{"formula": "(111)-oriented cuprite-type silver(I) oxide surface", "case": "5.4-Å-thick slab", "xc": "PBE+D3(BJ)", "IP [eV]": 5.36}
{"formula": "PtPdSi", "sg": "C2/m", "case": "(100) surface, 13.1 Å film", "xc": "optB88-vdW", "remark": "doubtful: it includes the strain energy of another functional's geometry", "surface energy γ [J/m2]": 1.39}
{"formula": "CrMoCN", "sg": "P3m1", "xc": "MACE-MPA-0 (machine-learned potential)", "elastic constant C44 [GPa]": 148.9, "Poisson's ratio (Voigt–Reuss–Hill average)": 0.315, "v_L (polycrystal) [km s⁻¹]": 8.330, "polycrystalline transverse sound velocity [km s⁻¹]": 4.325, "Debye temperature from elastic constants [K]": 686.8}
{"formula": "(11-20)-oriented MgSnAs2 surface", "sg": "R3m", "case": "4.3-Å-thick slab", "xc": "GGA-PBEsol", "IP [eV]": 5.42}
{"formula": "ordered Al0.5Ga0.5BP2", "sg": "P-42m", "xc": "GGA-PBEsol", "hole conductivity effective mass (directional harmonic mean) [m_e]": 0.290, "polycrystalline shear modulus in the Voigt-Reuss-Hill approximation [GPa]": 78.51, "isotropic Young's modulus in the Voigt–Reuss–Hill (VRH) scheme [GPa]": 192.2, "ω_max(Γ) of the simulation cell [cm⁻¹]": 671.3}
{"formula": "ordered Mg0.5Zn0.5Cl2", "sg": "C2/m", "case": "sheet, 2 monolayers", "xc": "PBE+D3", "electron affinity [eV]": 3.38}
{"formula": "ordered Sn0.75Si0.25", "sg": "P1", "xc": "GGA-PBEsol", "computed energy gap [eV]": 0.00}
{"formula": "Mo3Se2S4", "sg": "P1", "case": "sheet, 1L", "xc": "PBE+D2", "IP [eV]": 5.63}
{"formula": "Ca6As3BrCl2", "sg": "P31m", "xc": "GGA-PBEsol", "static dielectric constant ε_0": 9.9}
{"formula": "ordered Hg0.125Zn0.875Te", "sg": "Pm", "xc": "PET-OMat-S (machine-learned potential)", "formation energy from the elements [eV/atom]": -0.43}
{"formula": "Ag2BiO3", "sg": "Pc", "case": "v_Ag (q = 0) (site 1 of 4), 24-atom cell, μ_i = μ_i(pure element)", "xc": "GGA-PBEsol", "E_form [eV]": 0.83}
{"formula": "(11-20)-oriented MnCo surface", "sg": "P-6m2", "case": "7.3-Å-thick slab", "xc": "r²SCAN", "remark": "doubtful: it includes the strain energy of another functional's geometry", "surface energy γ [J/m2]": 3.66}
{"formula": "(111)-oriented AgSn2 surface", "sg": "Fm-3m", "case": "3.9-Å-thick slab", "xc": "GGA-PBE", "average nearest-neighbor distance [Å]": 2.903, "film thickness t from the outermost nuclear positions [Å]": 1.717, "minimum nearest-neighbour distance [Å]": 2.903}
{"formula": "HfSTe", "case": "v_Hf (q = 0) in a sheet, in-plane strain ε_xx = ε_yy = +2%, 36 atoms per cell, elemental reference states", "xc": "MACE-MPA-0 (machine-learned potential)", "E_form [eV]": 4.65}
{"formula": "(110)-oriented ordered Sc0.5In0.5N surface", "sg": "P4/mmm", "case": "9.1-Å-thick slab", "xc": "HSE", "computed min. direct gap [eV]": 1.494}
{"formula": "(110)-oriented hafnium silicate surface", "sg": "F-43m", "case": "5.8-Å-thick slab", "xc": "GGA-PBE", "average nearest-neighbor distance [Å]": 1.679, "film thickness t from the outermost nuclear positions [Å]": 4.974, "minimum nearest-neighbour distance [Å]": 1.551}
{"formula": "ordered Hf0.5Zr0.5GeO4", "sg": "C2", "case": "Sb_Ge (site 2 of 2), 1/4 substitution", "xc": "revTPSS", "total spin magnetic moment of the cell [Bohr magnetons]": 1, "maximum local spin moment [Bohr magnetons]": 0.253}
{"formula": "Ca2Pb3Sb3", "sg": "P-4m2", "xc": "PET-OMat-S (machine-learned potential)", "elastic constant C44 [GPa]": 4.32, "ω_max(Γ) of the simulation cell [cm⁻¹]": 146.7}
{"formula": "rock salt titanium nitride", "case": "C_N, 1/16 substitution", "xc": "revTPSS", "electronic DOS in a window of about ±0.4 eV centered on the Fermi energy [states/eV per atom]": 0.395}
{"formula": "TiGeO4", "sg": "Cmmm", "case": "(010) surface, 9.8 Å film", "xc": "GGA-PBE", "average nearest-neighbor distance [Å]": 1.899, "film thickness t from the outermost nuclear positions [Å]": 9.010, "minimum nearest-neighbour distance [Å]": 1.826}
{"formula": "Co3NiSi8", "sg": "Pmmm", "xc": "GGA-PBE", "lattice parameter a [Å]": 3.794, "lattice constant b [Å]": 5.382, "cell length c [Å]": 7.578}
{"formula": "ordered In0.5Ga0.5S0.5Se0.5", "sg": "R3m", "xc": "PBE+D3(BJ)", "atomic volume [Å3/atom]": 25.2}
{"formula": "Ba2OI2", "sg": "Ibam", "case": "Se_I, 25% Se doping", "xc": "GGA-PBEsol", "total spin magnetic moment of the cell [Bohr magnetons]": 1, "maximum local spin moment [Bohr magnetons]": 0.294}
{"formula": "(100)-oriented indium bismuthide surface", "sg": "P4/nmm", "case": "7.5-Å-thick slab", "xc": "GGA-PBE", "electronic DOS in a window of about ±0.2 eV centered on the Fermi energy [states/eV per atom]": 0.571}